According to HSE, NaY2CuS4 (space group C2/m) has a calculated smallest direct band-gap energy Eg,dir of 0.96 eV.
According to r²SCAN+rVV10, NaSb (space group P21/c) has a compression modulus of 24 GPa.
At the r²SCAN+rVV10 level, monoclinic Pb2Au4SeS3 (space group C2) shows a formation energy per atom of -0.27 eV atom⁻¹.
According to r²SCANh, KMgSb (space group P4/nmm) has a net magnetization of 0.00 μB/atom.
At the diffusion Monte Carlo on cohesion (with LDA's fixed nodes, against r²SCAN) level, orthorhombic K3Y(BO3)2 (space group Pnnm) shows a change in cohesive energy on going from DFT to diffusion QMC of 0.05 eV atom⁻¹.
According to r²SCAN, scheelite LuNbO4 (space group I41/a) has a formation energy per atom of -3.42 eV atom⁻¹.
At the DFT (HSE06) level, rhombohedral RuV(BO3)2 (space group R-3) (start: HSE06) shows a HSE06 band gap before the G0W0 quasiparticle correction of 2.14 eV.
At the r²SCAN level, rhombohedral CdPdO3 (space group R-3) shows a calculated bandgap energy of 1.28 eV.
According to r²SCANh, cubic CsBiTh2O6 (space group Fm-3m) has a volume of 18.9 Å³/atom.
According to r²SCAN+U, triclinic Cs3NiO2(O2)2 (space group P-1) has a calculated smallest direct band-gap energy Eg,dir of 0.74 eV.
According to DD-r²SCANH with spin-orbit coupling, trigonal CsCu3Se2 (space group P-3m1) has an offset of the lowest direct gap above the band gap computed with DD-r²SCANH of 0.01 eV.
According to r²SCAN, V2OsC (space group P63/mmc) has a formation energy per atom of -0.47 eV atom⁻¹.
According to r²SCAN+rVV10, GeH4 (space group I41/amd) has a formation energy per atom of 0.38 eV atom⁻¹.
According to r²SCAN, hexagonal ThFe3B2 (space group P6/mmm) has a volume of 12.2 Å³/atom.
According to r²SCAN, KNaAg2(CO3)2 (space group P1) has a volume of 13.5 Å³/atom.
According to r²SCAN, elpasolite Cs2NaYF6 has a compression modulus of 38 GPa.
At the HSE level, orthorhombic LuHBr2 (space group Immm) shows a calculated bandgap energy of 4.02 eV.
According to r²SCAN+rVV10, monoclinic CaNb2N4 (space group Pc) has a volume of 13.8 Å³/atom.
According to r²SCAN+rVV10, orthorhombic LaThTe2Cl3 (space group Cmcm) has a volume of 28.4 Å³/atom.
At the HSEsol level, tetragonal Cu2CdSiSe4 (space group I-4) shows a net magnetization of 0.00 μB/atom.
At the r²SCAN+rVV10 level, orthorhombic BaBiO2I (space group Cmcm) shows a calculated density of 6.76 g/cm³ and a crystal binding energy relative to isolated atoms of 4.45 eV atom⁻¹.
At the GGA-PBE level, orthorhombic ErVB4 (space group Cmmm) shows a calculated density of 7.34 g/cm³, a decomposition energy (negative if stable) of -38 meV atom⁻¹ and a Fermi-level density of states of 0.19 per eV per atom.
At the GGA-PBE level, KNpO3 (space group Pm-3m) shows a volume of 15.9 Å³/atom.
According to r²SCAN+U+rVV10, CdMnWI7 (space group C2/m) has a volume of 35.7 Å³/atom.